DFT results

* the gas-phase ligand exchange Sn(N(CH3)2)4 + Zn(C2H5)2 → Sn(N(CH3)2)3(C2H5) + Zn(N(CH3)2)(C2H5): ωB97X-D3(BJ) length of the reacting Sn–N bond in the first reactant 2.01 angstrom, Mayer bond order of the reacting Sn-N bond in the first reactant 0.87, net charge on the Sn atom in reactant 1 by Hirshfeld partitioning 0.66 e, d(Zn–C) of the reacting bond in the second reactant 1.96 angstrom, Zn–C Mayer bond order in the second reactant (reacting bond) 0.97, q(Zn) (Hirshfeld, second reactant) 0.48 e
* product complex of Sn(N(CH3)2)4 + CH3OH → Sn(N(CH3)2)3(CH3O) + HN(CH3)2 (gas-phase protolysis), multiplicity = 1: ωB97X-D3(BJ) Sn-N bond length (bond that breaks during the reaction) 2.48 angstrom, Sn–N Mayer BO (bond cleaved in the reaction) 0.32, H-O bond length (bond that breaks during the reaction) 2.26 angstrom, H–O Mayer BO (bond cleaved in the reaction) 0.00, Sn–O separation for the bond created by the reaction 1.99 angstrom, bond order (Mayer) of the Sn–O bond formed on going from reactants to products 0.77